Calculated properties

With DFT (PBEsol), we obtain for ordered Mg$_{0.5}$Zn$_{0.5}$GaAlO$_4$ (space group No. 44) (-0.5% equibiaxial strain in (001)) an electron band mass of 0.30 m_e.
With r2SCAN meta-GGA, we obtain for K$_2$Al$_3$ (space group No. 139) a V/N of 30.1 Å³ per atom.
With DFT (PBEsol), we obtain for CrPd$_{12}$Sn$_3$ (space group No. 123) a density of 11.42 g/cc, an average nearest-neighbour interatomic distance of 2.764 Å, a lattice parameter a of 3.954 Å, a lattice parameter c of 15.67 Å and a mean bond length between the Pd site and its 12 nearest neighbours of 2.788 Å.
Calculations on PbCdSn$_2$Se$_4$ (space group No. 74) with HSE06 hybrid DFT (remark: doubtful: it includes the strain energy of another functional's geometry) yield an energy relative to the ordered P2/m structure of -0.048 meV atom⁻¹.